When LuAlGa2O6 (Cm) is calculated with PBE, the energy of mixing from LuGa3O6 and LuAl3O6 in the Cm structure is 8.311 meV/atom.